HSEsol run on NbPd₂ (#71) finished: density of states within about 0.4 eV of the Fermi level = 0.490 states/eV per atom
r2SCAN meta-GGA run on Sn2Pt3S2Se8 (P3m1), P substituting for S (next to 3 Pt), 1 in 6 finished: density of states within about 0.4 eV of the Fermi level = 0.125 states/eV per atom
DFT (PBEsol) run on Ba₂CuGa₃Ge₄ (#115), neutral native Ge interstitial, 30-atom cell finished: density of states within about 0.4 eV of the Fermi level = 0.327 states/eV per atom
optB88-vdW run on Ru₅Pt₃ (#35), neutral Ru-site vacancy (next to 4 Pt and 8 Ru), 32-atom cell finished: density of states within about 0.4 eV of the Fermi level = 1.202 states/eV per atom
HSE06 hybrid DFT run on ZrIr2Pd (P4/mmm), neutral Pd vacancy, 32-atom cell finished: density of states within about 0.4 eV of the Fermi level = 0.553 states/eV per atom
r2SCAN meta-GGA run on HfFe₅B₂ (#71), Cl substituting for B, 12.5% Cl finished: density of states within about 0.4 eV of the Fermi level = 0.451 states/eV per atom, spin polarisation near the Fermi level = -8.90 %, net spin moment of the cell = 45.54 μB, largest spin moment on one atom = 2.622 μB
TASK run on TaNb₂Al₉ (#12) finished: density of states within about 0.4 eV of the Fermi level = 0.143 states/eV per atom
DFT-LDA run on Ti₆V₇ (#166) finished: density of states within about 0.4 eV of the Fermi level = 1.829 states/eV per atom
HSE12 run on Sr2Pd4P3 (I-4m2), Te substituting for P (4-fold site), 1 in 15 finished: density of states within about 0.4 eV of the Fermi level = 0.245 states/eV per atom
r2SCAN meta-GGA run on Mg2Ag3PdAl4 (P1) finished: density of states within about 0.4 eV of the Fermi level = 0.263 states/eV per atom, energy of mixing from MgAg2Al2 and MgPd2Al2 in the C2/m structure = -11.50 meV/atom
vdW-DF-C09 run on Ba₃Mg₄Zn₄ (#121), Sr substituting for Ba, 1 in 9 finished: density of states within about 0.4 eV of the Fermi level = 0.780 states/eV per atom
DFT-LDA run on Zr4HF3 (I-42m) finished: density of states within about 0.4 eV of the Fermi level = 0.628 states/eV per atom
r2SCAN meta-GGA run on Ba2AgO4 (Fmmm) finished: density of states within about 0.4 eV of the Fermi level = 0.255 states/eV per atom
DFT (PBEsol) run on SnPt₁₁Al₄ (#6), far pair finished: density of states within about 0.4 eV of the Fermi level = 0.240 states/eV per atom
DFT-LDA run on Mo₂VSnS₈ (#156) finished: density of states within about 0.4 eV of the Fermi level = 0.249 states/eV per atom, spin polarisation near the Fermi level = -8.51 %, largest spin moment on one atom = 0.506 μB
r²SCAN+D3(BJ)+SOC run on Ti₂As (#157), Mo substituting for Ti (11-fold site), 1 in 18 finished: density of states within about 0.4 eV of the Fermi level = 0.790 states/eV per atom
SOGGA run on ZrCuGa (#44) finished: density of states within about 0.4 eV of the Fermi level = 0.643 states/eV per atom
r2SCAN meta-GGA run on HfZrTa₂Se₈ (#8) finished: density of states within about 0.4 eV of the Fermi level = 0.385 states/eV per atom
DFT (PBEsol) run on TiFe₆Sn₆ (#191) (remark: not the ground state) finished: density of states within about 0.4 eV of the Fermi level = 0.861 states/eV per atom, spin polarisation near the Fermi level = -22.63 %, largest spin moment on one atom = 2.147 μB
r²SCAN+rVV10 run on Nb3Au2 (I4/mmm), Cr substituting for Au, 1 in 10 finished: density of states within about 0.4 eV of the Fermi level = 0.638 states/eV per atom, spin polarisation near the Fermi level = 1.38 %, net spin moment of the cell = 4.126 μB, largest spin moment on one atom = 3.737 μB
DFT-LDA run on Ba₄N₂F (#166) finished: density of states within about 0.4 eV of the Fermi level = 0.269 states/eV per atom
r2SCAN meta-GGA run on SrLa2Bi9 (P4/mmm), neutral La interstitial, 24-atom cell (remark: doubtful) finished: density of states within about 0.4 eV of the Fermi level = 0.445 states/eV per atom
r²SCAN+SOC run on Sr₂Au₆Ge₃ (#157) finished: density of states within about 0.4 eV of the Fermi level = 0.372 states/eV per atom
HSE06+D3(BJ) run on Hf₄S₃Se₄Te (#156), Zr substituting for Hf (site 2 of 4), 1 in 12 finished: density of states within about 0.4 eV of the Fermi level = 0.149 states/eV per atom
r2SCAN meta-GGA run on LiRuO₃ (#12) finished: density of states within about 0.4 eV of the Fermi level = 0.437 states/eV per atom, shear modulus (Hill average) = 58.23 GPa, Young's modulus (Hill average) = 147.0 GPa, Poisson's ratio (Hill average) = 0.262
HSE12s run on MnCo₂Ge (#139) finished: density of states within about 0.4 eV of the Fermi level = 0.295 states/eV per atom, spin polarisation near the Fermi level = -38.72 %, largest spin moment on one atom = 4.287 μB [experimental value: MnCo2Ge (L21, Fm-3m): ordered moment 3.6 μB (for Mn)]
HSE03 run on Nb₃W₅ (#229) finished: density of states within about 0.4 eV of the Fermi level = 0.467 states/eV per atom
optB86b-vdW run on Pt₇Ag (#225), neutral Pt-site vacancy (next to 2 Ag and 10 Pt), 32-atom cell finished: density of states within about 0.4 eV of the Fermi level = 1.222 states/eV per atom
SCAN run on WMoS₂Te₂ (#11), Bi substituting for Mo, 1 in 4 finished: density of states within about 0.4 eV of the Fermi level = 0.339 states/eV per atom
mBEEF run on MgPd2Ga (P4/mmm), neutral Ga-on-Pd antisite, 32-atom cell finished: density of states within about 0.4 eV of the Fermi level = 0.356 states/eV per atom
r2SCAN meta-GGA run on YNiCuSi₂ (#119), neutral Cu antisite on the Ni site, 25-atom cell finished: density of states within about 0.4 eV of the Fermi level = 0.344 states/eV per atom
DFT (PBEsol) run on V₁₆AlIn (#12) finished: density of states within about 0.4 eV of the Fermi level = 1.269 states/eV per atom, energy of mixing from V8Al and V8In in the I4/mmm structure = 2.546 meV/atom